DFT results

Formula  Symmetry  System  Theory  Remark  ΔH_f [eV per atom]  experiment
C2CsP2RbTi4  I4mm, tetragonal  -  PBEsol  -  -0.43  -
HfZrSe2Te2  Pm  sheet, 1 layer  PET-MAD-S 1.6 (machine-learned potential)  doubtful: it includes the strain energy of another functional's geometry  -1.27  -
Hf2S6Zr  C2/m, monoclinic  nanosheet, 1 layer thick  PET-OMAD-S+D3(BJ) (machine-learned potential)  -  -1.56  -
magnesium chloride (MgCl2)  Pna2_1, orthorhombic  -  LAK  doubtful: it includes the strain energy of another functional's geometry  -2.12  MgCl2 (chloromagnesite, R-3m): formation enthalpy -153.28 kcal/mol
Bi2Sb2S3Te3  Cm  sheet, 1 layer  SCAN  doubtful: it includes the strain energy of another functional's geometry  -0.15  -
IrRu3  Imm2, orthorhombic  -  PBEsol  -  -0.05  -
CoNiPt6Si8  Cm, monoclinic  -  r²SCAN  -  -0.65  -
Ge2O8SiSn  Pm, monoclinic  -  MACE-MPA-0+D3(BJ) (machine-learned potential)  -  -2.09  -
Ag6GaSn  P-6m2  -  optB86b-vdW  doubtful: it includes the strain energy of another functional's geometry  -0.02  -
NbSSe  Cm, monoclinic  -  PBE  doubtful: it includes the strain energy of another functional's geometry  -0.93  -
Br5INa2Re  -  nanosheet  r²SCAN  doubtful: it includes the strain energy of another functional's geometry  -1.11  -
BiNa2SbSe4  Imma, orthorhombic  -  MACE-MPA-0 (machine-learned potential)  -  -0.69  -
Hf2N7Ti5  C2/m, monoclinic  -  SevenNet-0 (machine-learned potential)  -  -1.80  -
Cd9HgS12Zn2  Cm, monoclinic  -  r2SCAN+D4  doubtful: it includes the strain energy of another functional's geometry  -0.80  -
MoO9ReW  P2/m, monoclinic  -  revPBE  doubtful: it includes the strain energy of another functional's geometry  -1.75  -
Al4BaGe4Zr  P2/m, monoclinic  -  r2SCAN+rVV10  doubtful: it includes the strain energy of another functional's geometry  -0.28  -